- amorphous gallium-zinc oxide (1:1 Ga:Zn), Ga atom (bonded to 4 O at 1.83 to 1.91 Å), defect-free quenched configuration #5: HSE06 on r²SCAN geometries (remark: such values missed their lab check; a learned potential made the glass) C_Q(⁷¹Ga) 17.8 MHz